Computed values

When Au4LiPd2 (No. 71) is calculated with PET-MAD-S 1.6 (machine-learned potential), the heat of formation is -0.23 eV/atom.

When an ultrathin sheet of SbSeCl (No. 166) (3 layers) is calculated with r2SCAN+D4, the harmonic average of the effective mass of holes over crystal directions is 2.149 m_e.

We ran SOGGA11 on TiAu8 (No. 139) and found that its N(E) within ~0.4 eV of EF is 0.685 states/eV per atom.

We ran SOGGA on the (100) surface plane of In2Ga3Sb5 (No. 119) (8.9 Å film) (remark: doubtful: it includes the strain energy of another functional's geometry) and found that its surface energy σ is 0.51 J m-2.

When a slab model of the (100) surface of FePt2Ni8 (about 12 Å thick (on the ordered crystal's own axes)) is calculated with HSE12s (remark: doubtful), the vacuum work function is 4.28 eV.

When a Lu substitutional on La (Lu_La) in LaInOSe2 (No. 39) (1 in 8) is calculated with DFT (r2SCAN), the substitution energy is 0.65 eV.

When a neutral K monovacancy (V_K) (12-fold site) in K3NiO2 (No. 136) (24-atom cell) is calculated with AM05, the theoretical electronic gap between occupied and empty levels is 0.000 eV.

We ran hybrid DFT (HSE06) on Sc2Rh3Sn2 (R3m) and found that its N(E) within ~0.4 eV of EF is 0.295 states/eV per atom.

We ran DFT (r2SCAN) on the (001) surface plane of CoPt5Ni6 (No. 71) (5.6 Å film) and found that its theoretical bandgap energy is 0.00 eV.

We ran DFT (r2SCAN) on the (100) surface of InAlS2 (I4/mcm) (3.9 Å film) and found that its valence band maximum below the vacuum level is 5.79 eV.

We ran r2SCAN+D3(BJ) on the (11-20) surface plane of In4AlP4Sb (No. 8) (6.3 Å film) and found that its electron affinity is 4.52 eV.

When Cd3ZnSTe3 (No. 38) is calculated with DFT-PBEsol, the a is 4.377 angstrom, the unit-cell parameter b is 8.871 angstrom, the lattice parameter c is 12.41 angstrom, the ρ is 5.635 g/cm³, the mean NN distance is 2.625 angstrom and the mean nearest-neighbour (NN) distance of tellurium for a coordination number of 4 is 2.757 angstrom.